{"compound": "tetragonal strontium iron palladium germanide SrFePdGe₂", "space_group": "No. 119", "system": "(100) slab, slab thickness = 4.2 Å", "method": "PBEsol", "mean density of states in a window of roughly ±0.2 eV centred on E_F [states/eV per atom]": 0.841, "spin polarization near the Fermi level [%]": -11.16, "largest on-site spin moment [μB]": 2.278}
{"compound": "PdNiSi2", "space_group": "P21/m", "system": "(001) surface, 5.9 Å film", "method": "PBE", "mean density of states in a window of roughly ±0.2 eV centred on E_F [states/eV per atom]": 0.543}
{"compound": "orthorhombic niobium iridium silicide NbIrSi", "space_group": "No. 62", "system": "(001) slab, slab thickness = 10.9 Å", "method": "PBEsol", "mean density of states in a window of roughly ±0.2 eV centred on E_F [states/eV per atom]": 0.712}
{"compound": "orthorhombic cobalt nickel silicide CoNi₂Si₆", "space_group": "No. 71", "system": "(100) slab, slab thickness = 7.6 Å", "method": "r2SCAN", "mean density of states in a window of roughly ±0.2 eV centred on E_F [states/eV per atom]": 0.259}
{"compound": "tetragonal ruthenium palladium nickel silicide RuPdNiSi₆", "space_group": "No. 107", "method": "PBE", "mean density of states in a window of roughly ±0.2 eV centred on E_F [states/eV per atom]": 0.270}
{"compound": "MgMnGe", "space_group": "P4/nmm", "system": "(001) surface, 12.9 Å film", "method": "PBE", "mean density of states in a window of roughly ±0.2 eV centred on E_F [states/eV per atom]": 0.562, "largest on-site spin moment [μB]": 2.100}
{"compound": "TiGeSi", "space_group": "C2/c", "system": "(001) surface, 8.6 Å film", "method": "PBEsol", "mean density of states in a window of roughly ±0.2 eV centred on E_F [states/eV per atom]": 0.858}
{"compound": "cubic lanthanum boride LaB₆", "space_group": "No. 221", "system": "(110) slab, slab thickness = 8.8 Å", "method": "PBE", "mean density of states in a window of roughly ±0.2 eV centred on E_F [states/eV per atom]": 0.310}